r2SCAN+rVV10 gives KSe₂ (Fmmm) (remark: the magnetic order is undecided) a magnetic moment of 0.0 μB per atom.
r2SCAN+rVV10 gives KReN₂ (Cmce) a calculated band gap of 0.0 eV.
HSE06 predicts that BaMgSbF (P4/nmm) has a complexity factor of the holes in HSE06 of 2.8, a hole mass in HSE06, in the lightest direction of 0.39 mₑ, a least vertical distance from the holes' band to the next, near its edge, in HSE06 of 0.26 eV, an assured complexity factor of the holes in HSE06 of 2.8 and an assured density-of-states mass of the holes in HSE06 of 1.16 mₑ.
r2SCAN predicts that Ba2WRe2O12 (P-1) has a bulk modulus of 20 GPa.
r2SCAN predicts that Li2CuNbS4 (P-42m) has a magnetic moment of 0.0 μB per atom.
r2SCAN gives BeGa2SiN4 (Pc) a magnetic moment of 0.0 μB per atom.
r2SCAN predicts that PaCN (C2/m) has a volume of 14 Å³ per atom.
r2SCAN gives Sc₂Zr₆Ga₃C₄Cl (P6̄m2) a formation energy of -1.0 eV per atom.
r2SCAN predicts that FeNiAs₂ (Pmc2₁) (no spin) has a density of 8.18 g/cm³, a cohesive energy of 3.88 eV/atom and a states at Fermi level of 0.607 per eV per atom.
HSE06 with spin-orbit coupling predicts that BiGeTe₃ (C2/m) has an excess of the least direct gap over the band gap by HSE06 with spin-orbit coupling of 0.00 eV and a narrowing of HSE06's band gap by spin-orbit coupling of 0.70 eV.
r2SCAN gives ZnScGaTiO₆ (P1̄) (remark: without LO-TO splitting) a highest zone-center phonon of 747 cm⁻¹.
the study of a defect (r2SCAN, along one configuration coordinate) predicts that substitutional magnesium on the scandium site (MgSc) in AgScCl₄ (Cmmm) has a room-temperature width of the acceptor's emission band of 0.43 eV and a defect's Huang-Rhys factor of 17.1.
r2SCAN predicts that a (107)-oriented surface of Th₂O₂S (I4/mmm) has a work function of 3.1 eV.
r2SCAN gives a (110)-oriented surface of Pt₂In₂O₇ (Fd3̄m) a surface energy of 1.8 J/m².
the study of adsorption in HSE06+D4 (starting from r2SCAN+U's structures) gives a (011)-oriented surface of Ba₂Pt₂O₅ (P2₁/m) an adsorption energy of CO by HSE06+D4 of -2.00 eV, an adsorption energy of H2O by HSE06+D4 of -1.03 eV and an adsorption energy of CO less that of H2O by HSE06+D4 of -0.97 eV.
r2SCAN+U+rVV10 predicts that SrV2F12 (P21) has a density of 3.35 g/cm³ and an energy above competing phases of 28 meV/atom.
r2SCAN gives Fe₂CoPd₃ (P4/mmm) a magnetic moment of 1.5 μB per atom.
r2SCAN predicts that a (100)-oriented surface of TiSn₂O₆ (P4₂/mnm) has a surface energy of 1.2 J/m².
r2SCAN predicts that Sc₆Ta₃C₈Br (P6₃/mmc) has a density of 7.09 g/cm³, an energy above competing phases of 36 meV/atom, a cohesive energy of 7.00 eV/atom and a states at Fermi level of 0.09 per eV per atom.
r2SCAN predicts that a (211)-oriented surface of Pb₂Os₂O₇ (Fd3̄m) has an ionization energy of 4.5 eV.
r2SCAN+rVV10 predicts that a (110)-oriented surface of Os₃Ge₃As₄ (Im3̄m) has a surface energy of 1.2 J/m².
r2SCAN gives Ba₃ZnO₄ (Pmc2₁) a density of 5.91 g/cm³, an energy above competing phases of 55 meV/atom and a cohesive energy of 4.85 eV/atom.
r2SCAN predicts that CaPt₃Al₂ (P6/mmm) has a bulk modulus of 147 GPa.
r2SCAN gives a (211)-oriented surface of FeB-type TiSi a work function of 4.1 eV.